We ran PBEsol on rescaled r²SCAN geometries on the hydrogen interstitial in TiSi2 (space group Fddd, orthorhombic) (additional low-energy H_i geometry, neighbours Si ×2 and Ti ×2, nearest pristine-lattice Si site at 1.50 Å) (remark: not checked against measurements) and found that its relative energy E_rel with respect to the site most favoured by r2SCAN (H with 2 Si and 2 Ti neighbours, no zero-point correction) is 0.11 eV. We ran r²SCAN+rVV10 on a free-standing (001) film of 6 cation layers cut from polar orthorhombic (Pca21) ZrO2 (polar axis c, with 1 × (Cl⁻ added on the positive face and H⁺ added on the negative face) per 27 Å² cell) (remark: not checked against measurements; sensitive to the arrangement of H; the k-mesh can miss a band edge) and found that its E_vac − E_CBM(bulk) at the positive polar face is 2.79 eV and its bulk-referenced electron affinity (negative polarization face) is 2.48 eV. When HCl on the (101) surface of α-cristobalite SiO2 carrying 4.9 Si–CH3 groups per nm² (not dissociated, surface concentration 0.61E14 cm-2) is calculated with r²SCAN+rVV10, the Q_Bader(adsorbate), net is -0.03 e and the ΔE_vac on adsorption is 0.28 eV. When an O atom (bonded to 1 In, 1 Ga and 1 Zn; 2.55 Å from the defect) at an O vacancy holding two H (charge 0; as two H on metals; the missing O was bonded to 2 In and 2 Zn; nearest metals In at 2.0 Å, Zn at 2.2 Å, In at 2.3 Å, Zn at 2.5 Å and Zn at 3.5 Å) in amorphous InGaZnO4 of low density (5.53 g/cm³) is calculated with LAK on r²SCAN geometries (remark: such values missed their lab check; a learned potential made the glass), the ¹⁷O C_Q is 4.80 MHz. We ran ωB97X-D3(BJ) on the gas-phase abstraction reaction of H atoms with ZrCl4 to give ZrCl3 and HCl and found that its Δ‡S at 298 K and 1 bar (doublet PES, referenced to separated reactants) is -71.7 J/(mol K) and its change in zero-point energy on going from the free reactants to the doublet transition state is 12.6 kJ mol⁻¹. We ran HSE06 hybrid DFT on C on N's site next to a vacancy of N in wurtzite AlN (space group P63mc) (charge +3, spin 1/2, about Cs symmetry, nucleus: C with 4 Al at 1.89 to 2.08 Å, part of the defect and with the most spin) and found that its smallest-magnitude principal component of the carbon-13 HFC tensor is -28.6 MHz, its ¹³C hyperfine tensor eigenvalue with the second-largest absolute value is -33.4 MHz, its principal ¹³C hyperfine coupling constant of largest magnitude is 136 MHz and its core polarisation term of the ¹³C isotropic HFCC is -64.8 MHz. When an O atom (bonded to 3 Ga; 2.87 Å from the defect) (the higher in coupling of 2 such) at an O vacancy (charge 0; the missing O was bonded to 2 In and 1 Ga; nearest metals Ga at 1.6 Å, In at 1.9 Å, In at 2.4 Å, Ga at 3.0 Å and Ga at 3.4 Å) in amorphous In-Ga-O with In:Ga = 1:2 is calculated with LAK on r²SCAN geometries (remark: such values missed their lab check; a learned potential made the glass), the ¹⁷O C_Q is 6.03 MHz. We ran PBEsol + Landauer transport on the Σ39 (111) twist grain boundary in fcc Cu (remark: the same calculation in r2SCAN missed its lab check) and found that its ASR (area-specific resistance) is 0.117 fΩ m², its average reflection probability R is 11.5 % and its specific Landauer conductance (per unit area) is 0.9861 ×10¹⁵ S/m². We ran LAK on r²SCAN geometries on an O atom (bonded to 1 In and 3 Zn; 2.74 Å from the defect) at an O vacancy holding two H (charge 0; as two H on metals; the missing O was bonded to 1 In and 2 Zn; nearest metals Zn at 2.2 Å, In at 2.2 Å, Zn at 2.4 Å, In at 2.9 Å and Zn at 3.2 Å) in a-In–Ga–Zn–O with cation ratio In:Ga:Zn = 2:1:3 (remark: such values missed their lab check; a learned potential made the glass) and found that its ¹⁷O C_Q is -1.15 MHz. We ran r²SCAN-D4//ωB97X-D3(BJ) on the gas-phase dissociative ionization e⁻ + EtNH2 → CH2NH2 + CH3⁺ + 2 e⁻ (parent molecule: ethylamine) and found that its thermodynamic energy threshold E_thr at 0 K is 13.27 eV. When chlorine on a lattice site in cubic diamond (C) (charge 0, spin 3/2, about C2v symmetry, nucleus: C with 4 C at 1.52 to 1.55 Å, 2.3 Å from the atom with the most spin, mean of 2 alike) is calculated with r²SCAN on HSE06 geometries (remark: the ground state is unsure), the Voronoi spin population of the atom is 0.022 electrons. We ran TASK on V_O + 2H near the interface of a-Al2O3 on bixbyite In2O3(001) (in the bixbyite In2O3 region, d = 0.0 Å from interface 1) (remark: one site in one model; a metastable level in HSE06; the passivant doesn't stay bonded at the defect; a nearby site is lower; a lower state of another sort isn't counted; its depth differs with its charge; the same calculation in HSE06 missed its lab check) and found that its +4/+3 thermodynamic transition level with respect to the VBM of bixbyite In2O3 is 1.73 eV. When the single Shockley stacking fault (4,2) on (0001) in SiC (space group P63mc, hexagonal) (6H, Zhdanov sequence towards the Si face, in-plane biaxial tension, strain 2%) is calculated with PBEsol on r²SCAN geometries, the electron potential-energy step across the fault, towards the cation face is -0.002 eV. When the Ruddlesden-Popper phase Sr2TiO4 ((001) film at +3% biaxial strain, space group Aea2) is calculated with DFT (PBEsol) (remark: not checked against measurements; functionals give different space groups), the lowest optical phonon frequency ω(Γ) for the 28-atom cell with no LO-TO correction is 60 cm⁻¹ and the Gamma-point frequency of the top optical branch (28-atom cell, nonanalytic term omitted) is 752 cm⁻¹. We ran HSE06 hybrid DFT on a Si vacancy near the interface of SiO2 on Si(110) (8.6 Å into the Si from interface 1, at a site bonded to 4 Si) (remark: one site in one model; shallow levels aren't counted) and found that its stable charge state q for EF = EV (Si) is 1 e and its stable defect charge at the n-type limit of the Si gap (EF = E_CBM) is -2 e. We ran rev-vdW-DF2 on iron cluster (n = 4) on a bare monoclinic-phase HfO2(-111) substrate (most stable cluster geometry obtained, surface reaction not included) (remark: the same calculation in r2SCAN+rVV10 missed its lab check) and found that its formation energy per atom relative to the bulk metal is 1.88 eV, its per-atom atomisation energy of the adsorbed cluster into gas-phase atoms, leaving the clean slab is 3.16 eV and its fragmentation energy into adsorbed clusters of 2 and 2 atoms is 2.24 eV. When an N atom (in C2H7N, which has no bond to the surface; bonded to H and 2 C) of reacted Sn(NMe2)4 (split into C6H20N3Sn (with H2 from the slab, with no bond to the surface) and C2H7N (with H from the slab, with no bond to the surface)) on (111) surface of TiN with a full oxygen overlayer where the next nitrogen layer would lie and hydrogen on every third oxygen atom (adsorbate coverage of 1.08 per nm²) is calculated with r²SCAN+rVV10 (remark: an idealized termination; other products may be lower), the N-H bond distance is 1.02 Å, the shortest N-C bond distance is 1.45 Å, the longest N-C bond distance is 1.46 Å and the vertical distance above the highest heavy atom of the adsorbate-free surface is 2.7 Å. We ran scalar-relativistic PBE0 on an isolated pair of neutral Al and W atoms (lowest electronic state found, relative to the separate atoms) (remark: not checked against measurements) and found that its interatomic potential energy U(r) at r = 0.6 Å is 755.0 eV, its interatomic potential energy U(r) at r = 0.7 Å is 443.3 eV and its interatomic potential energy U(r) at r = 0.8 Å is 276.8 eV. We ran ωB97M-V/SMD//B3LYP-D4 on the wet-etch step in which aqueous HF breaks the Si-O bond of SiH2(OSiH3)-OSiH3 (a cluster representing HSQ) (plus 3 explicit H2O, etchant conc. 1 M, proceeding associatively) (remark: this method missed its lab check) and found that its electronic energy of the pre-reaction complex with respect to the separated reactants is -20.1 kJ mol⁻¹, its electronic energy of the first transition state (Si–F bond formation with 2 hydrogen transfers) with respect to the isolated reactants is -7.7 kJ mol⁻¹, its electronic energy change on forming the intermediate adduct from the isolated reactants is -15.4 kJ mol⁻¹, its E_elec of transition state TS2 (Si–O cleavage with 2-fold H transfer) relative to the sum of the isolated reactant energies is -12.8 kJ mol⁻¹ and its ΔE_elec of the product complex vs. separated reactants is -31.4 kJ mol⁻¹. When the reaction Sc(Cp)* + H* → Sc* + CpH* on Sc/Si-terminated ScSi(010) (axes c < a < b) is calculated with r²SCAN+rVV10//rev-vdW-DF2 (remark: this method puts whole depositions too far uphill; the program warned about an electronic state), the reaction energy relative to isolated adsorbed species, without coadsorbate interactions is 2.08 eV. We ran rev-vdW-DF2 on MeCpH adsorbed on Pt(111) (MeCpH: 1-methylcyclopentadiene) (remark: this method missed its lab check on binding energies) and found that its harmonic Gibbs free energy of adsorption at 10 Pa and 200 °C is -0.93 eV, its harmonic Gibbs free energy of adsorption at 10 Pa and 300 °C is -0.63 eV and its harmonic Gibbs free energy of adsorption at 10 Pa and 400 °C is -0.32 eV. We ran r2SCAN meta-GGA on a Ga atom (neighbours O at 1.81, 1.83, 1.87 and 1.90 Å; nearest metal Zn at 3.05 Å; 4.19 Å from the defect) at an O vacancy (charge +1; the missing O was bonded to 2 Ga and 1 Zn; nearest metals Ga at 1.6 Å, Zn at 2.6 Å, Ga at 2.7 Å, Ga at 3.1 Å and Zn at 3.2 Å) in amorphous Ga-Zn-O with Ga:Zn = 1:1 (remark: a learned potential made the glass; this form is never the stable one in HSE06) and found that its site-projected s spin magnetisation (PAW sphere) is 0.005 electrons, its p-orbital spin population in the atom's PAW sphere is 0.006 electrons and its l = 2 spin population in the atom's PAW augmentation sphere is 0.002 electrons. When the reaction C2H2* → 2 CH* on Al-terminated Al3Ta(110) is calculated with rev-vdW-DF2, the C–C separation in the transition state of the bond undergoing scission is 2.04 Å, the magnitude of the TS imaginary frequency with the slab atoms held fixed is 401 cm⁻¹, the total net Bader charge of the adsorbed species in the TS geometry is -3.01 e and the change in forward activation energy on including zero-point energy is -0.12 eV. When Ni(C2H4)(CO)2⁺ → Ni(C2H4)(CO)⁺ + CO (gas phase) is calculated with ωB97M-V//ωB97X-D3(BJ) (remark: not checked against measurements; far from the other functionals; the double hybrid and the other functionals disagree), the dissociation energy at 0 K is 0.87 eV.